Computed values

At the DFT (r2SCAN) level, Be₂Ir₄GaAl intermetallic (R3̄m, #166) (under biaxial strain of +0.8% in the (0001) plane) shows a volume of 12.5 Å³ per atom.
At the GW (G₀W₀@PBE) level, antifluorite rubidium telluride shows a computed smallest direct gap of 3.637 eV.
At the HSE06@PBE level, a 2D sheet of MoW₂S₃Se₃ (in-plane uniaxial ε = +1.2%, ⊥ shortest lattice translation) (remark: doubtful) shows an electron affinity of 3.22 eV.
At the DFT-PBE level, zirconium thallium carbide (Zr₂TlC) (P6₃/mmc, #194) (under biaxial strain of +3% in the (112̄0) plane) shows a density of states within about 0.2 eV of the Fermi level of 0.294 states/eV per atom.
At the MACE-MPA-0 (machine-learned potential) level, In₃As₂Sb (I4̄m2, #119) (remark: without LO-TO splitting) shows a top optical phonon of 201 cm⁻¹.
According to PET-OMat-S (machine-learned potential), ruthenium cobalt titanium silicide (RuCoTiSi₆) (I4mm, #107) has a shear modulus (Hill average) of 64.92 GPa, a Young's modulus (Hill average) of 169.3 GPa, an elastic constant C11 of 168.3 GPa, an elastic constant C12 of 126.2 GPa, an elastic constant C13 of 116.2 GPa and an elastic constant C33 of 257.3 GPa.
At the DFT (r2SCAN) level, L12 SnPt₃ (Pm3̄m, #221) (at a pressure of 2 GPa) shows a lattice constant a of 4.018 Å, a density of 18.02 g/cm³, a mean distance to the nearest neighbour of 2.841 Å, a shortest distance from Pt to its first shell of neighbours of 2.841 Å, a longest distance from Pt to its first shell of neighbours of 2.841 Å and a change in volume of -0.870 %. As measured, SnPt3 (cP4, Pm-3m) at ambient pressure has a = 3.99 Å.
According to DFT-PBE, SnSiO₄ (F4̄3m, #216) has a shear modulus (Hill average) of 16.77 GPa, a Young's modulus (Hill average) of 47.58 GPa, an elastic constant C11 of 108.1 GPa, an elastic constant C12 of 91.44 GPa and an elastic constant C44 of 26.68 GPa.
According to DFT (r2SCAN), yttrium orthoaluminate (YAlO₃) (R32, #155) (under biaxial strain of -1% in the (0001) plane) has a strain normal to the (0001) plane of 1.049 %.
According to DFT (r2SCAN), barium aluminum zirconium oxide (BaAl₂ZrO₆) (R32, #155) (remark: doubtful) has a mean electron mass of 1.59 electron masses.
At the hybrid DFT (HSE06) level, NaLiS2 (P3m1) shows a computed band gap of 2.29 eV.
According to CHGNet 0.3.0 (machine-learned potential), B2 AlPt has a volume of 14.8 Å³ per atom.
At the DFT-PBE level, NdFeCuSi3 (P-6m2) (on the lattice of NdFeAuSi3) shows a spin polarisation near the Fermi level of 74.39 % and a largest spin moment on one atom of 3.059 μB.
At the DFT (LDA) level, lead cadmium telluride (Pb₃CdTe₄) (P4/mmm, #123) shows an energy relative to the Imma order of 5.412 meV/atom.
According to MACE-MPA-0 (machine-learned potential), TiGeO4 (Cmmm) (at 5 GPa) has a volume of 10.0 Å³ per atom.
According to DFT (LDA), magnesium cadmium zinc oxide (MgCdZn₂O₄) (Pmm2, #25) ((100)-plane biaxial strain: -3%, cell clamped out of plane) has an energy relative to the unstrained cell of 24.09 meV/atom and a mean in-plane stress, positive in tension of -10.64 GPa.